Simulation summary

Formula & Symmetry & Case & Functional & Result \\
\hline
K3BSb2 & C2/c & - & PET-MAD-S 1.6 (machine-learned potential) & lowest q = 0 optical phonon frequency ν_opt (minus sign if imaginary) 42.42 cm⁻¹ \\
PuOF & P4/nmm & - & GGA-PBEsol & lowest q = 0 optical phonon frequency ν_opt (minus sign if imaginary) 98.07 cm⁻¹ \\
intermetallic MnFe3 & Pmmn & - & MEAM (force field) & lowest q = 0 optical phonon frequency ν_opt (minus sign if imaginary) 114.8 cm⁻¹ \\
Lu3Co2Zn & P4/mmm & - & r²SCAN & lowest q = 0 optical phonon frequency ν_opt (minus sign if imaginary) 63.04 cm⁻¹ \\
AuBe5-type Ni5U & - & +1.5% (111) biaxial strain & PET-OMat-S (machine-learned potential) & lowest q = 0 optical phonon frequency ν_opt (minus sign if imaginary) 66.36 cm⁻¹ \\
intermetallic Ag5Ni3 & Amm2 & - & PET-OMat-S (machine-learned potential) & lowest q = 0 optical phonon frequency ν_opt (minus sign if imaginary) 73.56 cm⁻¹ \\
niobium sulfide (Nb5S2) & I4/mmm & - & r2SCAN+D3(BJ) & lowest q = 0 optical phonon frequency ν_opt (minus sign if imaginary) 38.70 cm⁻¹ \\
Sn2GeSi & P-6m2 & - & PET-OMAD-S (machine-learned potential) & lowest q = 0 optical phonon frequency ν_opt (minus sign if imaginary) 31.51 cm⁻¹ \\
intermetallic Au4Cu3Li & I4/mmm & - & r²SCAN & lowest q = 0 optical phonon frequency ν_opt (minus sign if imaginary) 66.64 cm⁻¹ \\
intermetallic TaWMoCo5 & Amm2 & - & PET-OMat-S (machine-learned potential) & lowest q = 0 optical phonon frequency ν_opt (minus sign if imaginary) 67.81 cm⁻¹ \\
C6HBr2N3O6 & C2 & - & HSE06+D3(BJ) & lowest q = 0 optical phonon frequency ν_opt (minus sign if imaginary) 42.34 cm⁻¹ \\
calcium cadmium phosphide (CaCd2P2) & P-3m1 & +1% (0001) biaxial strain & GGA-PBEsol & lowest q = 0 optical phonon frequency ν_opt (minus sign if imaginary) 73.92 cm⁻¹ \\
Ni5Ag2Sn & I4/mmm & - & SevenNet-0 (machine-learned potential) & lowest q = 0 optical phonon frequency ν_opt (minus sign if imaginary) 77.11 cm⁻¹ \\
magnesium tin hydride (MgSnH6) & P312 & - & PET-MAD-S 1.6 (machine-learned potential) & lowest q = 0 optical phonon frequency ν_opt (minus sign if imaginary) 211.3 cm⁻¹ \\
CoAgCu5 & R3m & - & EAM (force field) & lowest q = 0 optical phonon frequency ν_opt (minus sign if imaginary) 32.72 cm⁻¹ \\
rubidium lithium mercury telluride (RbLiHgTe2) & I-4m2 & - & LDA & lowest q = 0 optical phonon frequency ν_opt (minus sign if imaginary) 47.08 cm⁻¹ \\
intermetallic La2Ru3Pd4 & Fmmm & - & MACE-MPA-0 (machine-learned potential) & lowest q = 0 optical phonon frequency ν_opt (minus sign if imaginary) -25.50 cm⁻¹ \\
tantalum tungsten titanium nitride (TaW4TiN6) & P-6m2 & - & MACE-MPA-0 (machine-learned potential) & lowest q = 0 optical phonon frequency ν_opt (minus sign if imaginary) 46.77 cm⁻¹ \\
InB3N4 & R3m & - & PET-OMAD-S (machine-learned potential) & lowest q = 0 optical phonon frequency ν_opt (minus sign if imaginary) 123.1 cm⁻¹ \\
CaLaFe4Pb4 & P4/mmm & - & GGA-PBEsol & lowest q = 0 optical phonon frequency ν_opt (minus sign if imaginary) -62.11 cm⁻¹ \\
Ca2Bi2O7 & C2/m & - & SevenNet-0 (machine-learned potential) & lowest q = 0 optical phonon frequency ν_opt (minus sign if imaginary) -42.81 cm⁻¹ \\
magnesium lead selenide (MgPb4Se5) & R-3m & - & GFN1-xTB (tight binding) & lowest q = 0 optical phonon frequency ν_opt (minus sign if imaginary) -30.48 cm⁻¹ \\
niobium titanium tungsten carbide (Nb2TiWC4) & P3m1 & - & MACE-MPA-0 (machine-learned potential) & lowest q = 0 optical phonon frequency ν_opt (minus sign if imaginary) 90.30 cm⁻¹ \\
BaNiGe2 & R-3m & - & MACE-MPA-0 (machine-learned potential) & lowest q = 0 optical phonon frequency ν_opt (minus sign if imaginary) 87.99 cm⁻¹ \\
C18H4F4N4O4 & P-1 & - & r2SCAN+D4 & lowest q = 0 optical phonon frequency ν_opt (minus sign if imaginary) 37.75 cm⁻¹; average high-frequency dielectric constant 3.303; n_avg (long-wavelength limit, mean over directions) 1.817 \\
intermetallic Ti2TaW6 & C2/m & - & PET-OMat-S (machine-learned potential) & lowest q = 0 optical phonon frequency ν_opt (minus sign if imaginary) 116.0 cm⁻¹ \\
Al2Ir2FeMnZr2 & P-4m2 & - & GGA-PBEsol & lowest q = 0 optical phonon frequency ν_opt (minus sign if imaginary) 108.2 cm⁻¹ \\
MgSc2TiO & P4/mmm & - & MACE-MPA-0 (machine-learned potential) & lowest q = 0 optical phonon frequency ν_opt (minus sign if imaginary) 150.2 cm⁻¹ \\
Ru3ZrGe2Si2 & Pm & - & GGA-PBEsol & lowest q = 0 optical phonon frequency ν_opt (minus sign if imaginary) 78.62 cm⁻¹ \\
CaLa2HfO6 & P-6m2 & - & SevenNet-l3i5 (machine-learned potential) & lowest q = 0 optical phonon frequency ν_opt (minus sign if imaginary) -87.58 cm⁻¹ \\
intermetallic MoNi3 & Pm-3n & - & GAM & lowest q = 0 optical phonon frequency ν_opt (minus sign if imaginary) 121.1 cm⁻¹ \\
IrCu2Al4 & Cmmm & - & HSE & lowest q = 0 optical phonon frequency ν_opt (minus sign if imaginary) 101.8 cm⁻¹ \\